Computed values

| Compound | Functional | Remark | Result |
|---|---|---|---|
| gas-phase NH₃ activation by NiCl₂ through oxidative addition to yield NiH(NH₂)Cl₂ | transition-state theory with Eckart tunneling on r2SCAN-D4//ωB97X-D3(BJ) (ωB97X-V for some structures) | the same calculation in ωB97M-V missed its lab check on rates; needs a change of spin, so may be far slower; may be far slower at low pressure; the pair may be trapped as a complex | log10 of the rate constant in cm³ molecule⁻¹ s⁻¹ (100 °C, singlet path, high-pressure limit) -32.2; log10 of the rate constant in cm³ molecule⁻¹ s⁻¹ (200 °C, singlet path, high-pressure limit) -28.1; log10 of the rate constant in cm³ molecule⁻¹ s⁻¹ (300 °C, singlet path, high-pressure limit) -25.4; log10 of the rate constant in cm³ molecule⁻¹ s⁻¹ (400 °C, singlet path, high-pressure limit) -23.4 |
| the gas-phase silylation SiHCl3 + SiH2Cl2 → SiHCl2SiHCl2 + HCl | transition-state theory with Eckart tunneling on r2SCAN-D4//ωB97X-D3(BJ) | not checked against measurements | log10 of the rate constant in cm³ molecule⁻¹ s⁻¹ (100 °C, high-pressure limit) -47.3; log10 of the rate constant in cm³ molecule⁻¹ s⁻¹ (200 °C, high-pressure limit) -40.4; log10 of the rate constant in cm³ molecule⁻¹ s⁻¹ (300 °C, high-pressure limit) -35.8; log10 of the rate constant in cm³ molecule⁻¹ s⁻¹ (400 °C, high-pressure limit) -32.5 |
| gas-phase NH₃ activation by Pt(CH₃)₂(CO) through oxidative addition to yield PtH(CH₃)₂(NH₂)(CO) | transition-state theory with Eckart tunneling on PBE0-D3(BJ)//ωB97X-D3(BJ) | the same calculation in ωB97M-V missed its lab check on rates; may be far slower at low pressure | log10 of the rate constant in cm³ molecule⁻¹ s⁻¹ (100 °C, high-pressure limit) -27.4; log10 of the rate constant in cm³ molecule⁻¹ s⁻¹ (200 °C, high-pressure limit) -24.5; log10 of the rate constant in cm³ molecule⁻¹ s⁻¹ (300 °C, high-pressure limit) -22.5; log10 of the rate constant in cm³ molecule⁻¹ s⁻¹ (400 °C, high-pressure limit) -21.1 |
| gas-phase protolysis Si(CH3)3(N(CH3)2) + HCl → SiCl(CH3)2(N(CH3)2) + CH4 | transition-state theory with Eckart tunneling on PBE0-D3(BJ)//ωB97X-D3(BJ) | the same calculation in ωB97M-V missed its lab check on rates | log10 of the rate constant in cm³ molecule⁻¹ s⁻¹ (100 °C, high-pressure limit) -30.3; log10 of the rate constant in cm³ molecule⁻¹ s⁻¹ (200 °C, high-pressure limit) -26.9; log10 of the rate constant in cm³ molecule⁻¹ s⁻¹ (300 °C, high-pressure limit) -24.6; log10 of the rate constant in cm³ molecule⁻¹ s⁻¹ (400 °C, high-pressure limit) -23.0 |